{"compound": "divanadium nitride", "space_group": "P3̄1m, #162", "system": "W diffusing interstitially", "method": "RPBE on r²SCAN geometries", "remark": "not checked against measurements", "true interstitial energy above the ground-state configuration on a host lattice site [eV]": 0.53}
{"compound": "ditungsten nitride", "space_group": "I4₁/amd, #141", "system": "Ta diffusing interstitially", "method": "DFT-r2SCAN", "remark": "not checked against measurements; the host's order may not be its lowest; the ideal crystal is unstable in this method", "true interstitial energy above the ground-state configuration on a host lattice site [eV]": 1.17}
{"compound": "dimolybdenum nitride", "space_group": "I4₁/amd, #141", "system": "W diffusing interstitially", "method": "RPBE on r²SCAN geometries", "remark": "not checked against measurements; the host's order may not be its lowest; the perfect host can distort, which makes this less sure; the ideal crystal is unstable in this method; a lower, rearranged form of the interstitial may be missing", "true interstitial energy above the ground-state configuration on a host lattice site [eV]": 0.29}
{"compound": "HfN", "space_group": "Fm-3m", "system": "Ru migration by the interstitial mechanism", "method": "optB86b-vdW on r²SCAN geometries", "remark": "not checked against measurements", "true interstitial energy above the ground-state configuration on a host lattice site [eV]": 0.03}